dimerized Si(100)-(2×1) surface saturated with one Cl atom per dimer atom, reaction Cl* + PH3 → PH2* + HCl, 1.18 nm² cell, gas at 10 Pa by transition-state theory on optB88-vdW//r²SCAN+rVV10 (remark: r2SCAN+rVV10 missed its lab check on sticking probabilities) => Arrhenius activation energy of the reaction from the adsorbed state (250 °C) 0.93 eV, log10 of the rate constant of the reaction from the adsorbed state in s⁻¹ (250 °C) 1.1, log10 of the reverse rate constant in s⁻¹ (250 °C) 12.1, log10 of the reaction probability per collision (250 °C) -11.4
amorphous TiO2 with 4.1 OH per 100 Å² of surface, reaction C2H3O2* + H2 → AcOH + H* at a full inhibitor layer of acetic acid (bound by AcOH + OH* → C2H3O2* + H2O; 4.1 per nm²), 1.46 nm² cell, gas at 10 Pa by transition-state theory on ωB97M-V//r²SCAN+rVV10 (remark: r2SCAN+rVV10 missed its lab check on layers' densities and losses; a higher saddle may lie on the way; one patch of a glass that a learned potential made) => Arrhenius activation energy of the reaction from the adsorbed state (250 °C) 1.90 eV, log10 of the rate constant of the reaction from the adsorbed state in s⁻¹ (250 °C) -6.8, log10 of the reverse rate constant in s⁻¹ (250 °C) 7.7, log10 of the reaction probability per collision (250 °C) -19.8
β-Si3N4(0001) slab carrying 6.0 OH and 6.0 NH surface groups per nm², reaction O-H* + Ru(EtCp)2 → O-Ru(EtCp)* + EtCpH (Ru(EtCp)2 = bis(ethylcyclopentadienyl)ruthenium) at a full inhibitor layer of bis(dimethylamino)dimethylsilane (bound by SiMe2(NMe2)2 + H* → SiC4H12N* + C2H7N; 2.0 per nm²), less one molecule per cell,, 1.50 nm² cell, gas at 10 Pa by transition-state theory on ωB97M-V//r²SCAN+rVV10 (remark: not checked against measurements; from a constrained structure, not a true saddle; the slab has a lower form; with estimated vibrations) => Arrhenius activation energy of the reaction from the adsorbed state (250 °C) 1.72 eV, log10 of the rate constant of the reaction from the adsorbed state in s⁻¹ (250 °C) -3.4, log10 of the reverse rate constant in s⁻¹ (250 °C) 12.6, log10 of the reaction probability per collision (250 °C) -17.6
amorphous Al2O3 with 7.2 OH per nm², reaction [C6H5S]* + Mo(CO)6 → [C6H5S]Mo(CO)5* + CO at a full inhibitor layer of benzenethiol (bound by PhSH + OH* → C6H5S* + H2O; 2.7 per nm²), less one molecule per cell,, 1.11 nm² cell, gas at 10 Pa by transition-state theory on HSE06-D3(BJ)//r²SCAN+rVV10 (remark: not checked against measurements; one patch of a glass that a learned potential made; the slab has a lower form; with estimated vibrations) => Arrhenius activation energy of the reaction from the adsorbed state (250 °C) 1.07 eV, log10 of the rate constant of the reaction from the adsorbed state in s⁻¹ (250 °C) 2.8, log10 of the reverse rate constant in s⁻¹ (250 °C) 5.8, log10 of the reaction probability per collision (250 °C) -8.2
amorphous HfO2 with 6.7 OH per nm², reaction OH* + HexSH → C6H13S* + H2O (HexSH = hexanethiol), 1.19 nm² cell, gas at 10 Pa by transition-state theory on optB88-vdW//r²SCAN+rVV10 (remark: r2SCAN+rVV10 missed its lab check on sticking probabilities; a higher saddle may lie on the way; an approximate top, which may be no true saddle; one patch of a glass that a learned potential made) => Arrhenius activation energy of the reaction from the adsorbed state (250 °C) 0.39 eV, log10 of the rate constant of the reaction from the adsorbed state in s⁻¹ (250 °C) 8.7, log10 of the reverse rate constant in s⁻¹ (250 °C) 11.1, log10 of the reaction probability per collision (250 °C) 0.0
Ru(0001) (clean surface), reaction Ru(EtCp)2 → C14H17Ru* + H* (by C-H scission; Ru(EtCp)2 = bis(ethylcyclopentadienyl)ruthenium) at a full inhibitor layer of HCOOH (bound by HCOOH → CHO2* + ½ H2; 7.6 per nm²), less one molecule per cell,, 1.57 nm² cell, gas at 10 Pa by transition-state theory on r²SCAN+rVV10 (remark: not checked against measurements; an unconfirmed saddle; with estimated vibrations) => Arrhenius activation energy of the reaction from the adsorbed state (250 °C) 1.16 eV, log10 of the prefactor of the reaction from the adsorbed state in s⁻¹ (250 °C) 12.8, log10 of the rate constant of the reaction from the adsorbed state in s⁻¹ (250 °C) 1.7, log10 of the reverse rate constant in s⁻¹ (250 °C) 11.9, log10 of the reaction probability per collision (250 °C) -9.1
amorphous SiO2 with 4.1 OH per nm², reaction O-H* + Ru(EtCp)2 → O-Ru(EtCp)* + EtCpH (Ru(EtCp)2 = bis(ethylcyclopentadienyl)ruthenium) at a full inhibitor layer of butyl(dimethylamino)dimethylsilane (bound by SiMe2(nBu)(NMe2) + H* → SiC6H15* + C2H7N; 2.1 per nm²), less one molecule per cell,, 1.45 nm² cell, gas at 10 Pa by transition-state theory on r²SCAN+rVV10 (remark: not checked against measurements; an unconfirmed saddle; one patch of a glass that a learned potential made; the slab has a lower form; with estimated vibrations) => Arrhenius activation energy of the reaction from the adsorbed state (250 °C) 2.03 eV, log10 of the prefactor of the reaction from the adsorbed state in s⁻¹ (250 °C) 12.0, log10 of the rate constant of the reaction from the adsorbed state in s⁻¹ (250 °C) -7.7, log10 of the reverse rate constant in s⁻¹ (250 °C) 7.7, log10 of the reaction probability per collision (250 °C) -19.9
W(110) (clean surface), reaction HfCp(OMe)3 → C8H13HfO3* + H* (by C-H scission; HfCp(OMe)3 = (cyclopentadienyl)trimethoxohafnium) at a full inhibitor layer of acetylacetone (enol) (bound by Hacac → C5H7O2* + ½ H2; 2.7 per nm²), less one molecule per cell,, 1.48 nm² cell, gas at 10 Pa by transition-state theory on r²SCAN+rVV10 (remark: not checked against measurements; from a constrained structure, not a true saddle; with estimated vibrations) => Arrhenius activation energy of the reaction from the adsorbed state (250 °C) 0.87 eV, log10 of the prefactor of the reaction from the adsorbed state in s⁻¹ (250 °C) 13.1, log10 of the rate constant of the reaction from the adsorbed state in s⁻¹ (250 °C) 4.7, log10 of the reaction probability per collision (250 °C) 0.0
hydroxylated hexagonal La2O3(0001) (10.0 OH/nm²), reaction O-H* + SiMe3(NMe2) → O-SiMe3* + HNMe2 (SiMe3(NMe2) = (dimethylamino)trimethylsilane), 1.20 nm² cell, gas at 10 Pa by transition-state theory on HSE06-D3(BJ)//r²SCAN+rVV10 (remark: r2SCAN+rVV10 missed its lab check on sticking probabilities; the slab has a lower form; the surface has many forms, and lower ones may exist) => Arrhenius activation energy of the reaction from the adsorbed state (250 °C) 0.96 eV, log10 of the rate constant of the reaction from the adsorbed state in s⁻¹ (250 °C) 1.5, log10 of the reverse rate constant in s⁻¹ (250 °C) -9.0, log10 of the reaction probability per collision (250 °C) -8.3
bare Cu(111), reaction Ru(tmm)(CO)3 → Ru(tmm)(CO)2* + CO* (Ru(tmm)(CO)3 = tricarbonyl(trimethylenemethane)ruthenium) at a full inhibitor layer of ethanol (bound by EtOH → C2H5O* + ½ H2; 4.7 per nm²), less one molecule per cell,, 1.48 nm² cell, gas at 10 Pa by transition-state theory on optB88-vdW//r²SCAN+rVV10 (remark: not checked against measurements; from a constrained structure, not a true saddle; the inhibitors move aside, over an unknown barrier; the top may be a constrained point on the way into the layer; with estimated vibrations) => Arrhenius activation energy of the reaction from the adsorbed state (250 °C) 1.47 eV, log10 of the rate constant of the reaction from the adsorbed state in s⁻¹ (250 °C) -0.6, log10 of the reverse rate constant in s⁻¹ (250 °C) 3.2, log10 of the forward rate per site in s⁻¹, ignoring the reverse reaction (250 °C) -7.7
Mo(110)-(2×1)-O (0.5 ML, threefold hollow sites), reaction RuO4 → RuO3* + O*, 1.12 nm² cell, gas at 10 Pa by transition-state theory on rev-vdW-DF2//r²SCAN+rVV10 (remark: this method missed its lab check on sticking probabilities; a higher saddle may lie on the way; includes a rearrangement of the surface; other bonds change too; the adsorbed molecule has a nearly broken bond) => Arrhenius activation energy of the reaction from the adsorbed state (250 °C) 0.40 eV, log10 of the rate constant of the reaction from the adsorbed state in s⁻¹ (250 °C) 9.5, log10 of the forward rate per site in s⁻¹, ignoring the reverse reaction (250 °C) 4.3
TiN(100) (clean surface), reaction MoCl5 → MoCl4* + Cl* at a full inhibitor layer of ethanol (bound by EtOH → C2H5O* + ½ H2; 6.7 per nm²), 1.78 nm² cell, gas at 10 Pa by transition-state theory on optB88-vdW//r²SCAN+rVV10 (remark: not checked against measurements; an unconfirmed saddle; each molecule is taken to wait as the bound ion; the adsorbed precursor is ionized, so this holds only at about one per cell; with estimated vibrations) => Arrhenius activation energy of the reaction from the adsorbed state (400 °C) 1.08 eV, log10 of the rate constant of the reaction from the adsorbed state in s⁻¹ (400 °C) 2.7, log10 of the forward rate per site in s⁻¹, ignoring the reverse reaction (400 °C) -0.1
bare Co(0001), reaction Ru(EtCp)2 → C14H17Ru* + H* (by C-H scission; Ru(EtCp)2 = bis(ethylcyclopentadienyl)ruthenium), 0.84 nm² cell, gas at 10 Pa by transition-state theory on optB88-vdW//r²SCAN+rVV10 (remark: r2SCAN+rVV10 missed its lab check on sticking probabilities; a lower, reacted state exists; crowded by its periodic images; the saddle may be that of another motion; with estimated vibrations) => Arrhenius activation energy of the reaction from the adsorbed state (250 °C) 0.63 eV, log10 of the rate constant of the reaction from the adsorbed state in s⁻¹ (250 °C) 6.3, log10 of the reverse rate constant in s⁻¹ (250 °C) 3.9, log10 of the reaction probability per collision (250 °C) -0.6
Mo native oxide, modeled as a-MoO3 with 4.1 OH/nm², reaction O-H* + Ru(C6H6)(chd) → O-Ru(C6H6)(chd·H)* (Ru(C6H6)(chd) = (benzene)(1,3-cyclohexadiene)ruthenium), 1.46 nm² cell, gas at 10 Pa by transition-state theory on optB88-vdW//r²SCAN+rVV10 (remark: r2SCAN+rVV10 missed its lab check on sticking probabilities; a lower path may exist; from a constrained structure, not a true saddle; its electronic state is in doubt; one patch of a glass that a learned potential made; with estimated vibrations) => Arrhenius activation energy of the reaction from the adsorbed state (250 °C) 1.53 eV, log10 of the rate constant of the reaction from the adsorbed state in s⁻¹ (250 °C) -2.2, log10 of the reverse rate constant in s⁻¹ (250 °C) -1.1, log10 of the forward rate per site in s⁻¹, ignoring the reverse reaction (250 °C) -2.2
clean Ge(100)-p(2×2) with buckled dimers, reaction PH3 → PH2* + H*, 1.28 nm² cell, gas at 10 Pa by transition-state theory on optB88-vdW//r²SCAN+rVV10 (remark: r2SCAN+rVV10 missed its lab check on sticking probabilities; a lower path may exist) => Arrhenius activation energy of the reaction from the adsorbed state (250 °C) 0.58 eV, log10 of the rate constant of the reaction from the adsorbed state in s⁻¹ (250 °C) 6.7, log10 of the reverse rate constant in s⁻¹ (250 °C) 4.3, log10 of the forward rate per site in s⁻¹, ignoring the reverse reaction (250 °C) 3.0
hydroxylated monoclinic ZrO2(-111) with 4.5 bridging OH nm⁻², reaction O-H* + Si(nPr)(OMe)3 → O-Si(nPr)(OMe)2* + MeOH (Si(nPr)(OMe)3 = trimethoxy(propyl)silane), 1.33 nm² cell, gas at 10 Pa by transition-state theory on optB88-vdW//r²SCAN+rVV10 (remark: r2SCAN+rVV10 missed its lab check on sticking probabilities; includes a rearrangement of the surface) => Arrhenius activation energy of the reaction from the adsorbed state (250 °C) 0.42 eV, log10 of the rate constant of the reaction from the adsorbed state in s⁻¹ (250 °C) 9.2